Calculated properties

BeSiSb2 in I-42d, No. 122, temperature: 300 K / r²SCAN+rVV10 / cubic anharmonic force as a percentage of the harmonic force at classical thermal displacements 16 / percentage contribution of four-phonon processes to the scattering of heat-carrying phonons 19 / 100 × κC/(κP + κC) 0.00
KMgH3 in Pm-3m, at 600 K / DFT (r2SCAN) / frequency at which the normalised accumulated lattice thermal conductivity for 100 nm crystallites reaches 50% 118 cm⁻¹ / frequency at which the normalised accumulated lattice thermal conductivity for 100 nm crystallites reaches 90% 595 cm⁻¹